DFT results

Crystal, Space group, Theory, Result, lab value
Bi2Te2Se, "R-3m, No. 166", HSE06+D3, theoretical band gap 0.39 eV, band gap = 0.3 eV
Pt3SeS2, "P42/mmc, No. 131", r2SCAN, density 10.28 g/cm³; energy above competing phases 18 meV/atom; cohesive energy 4.72 eV/atom, -